DFT results

Fe₃B₂ (P4/mbm, tetragonal), pressurized to 6 GPa by LDA (VWN) → net magnetic moment 0.90 μB/atom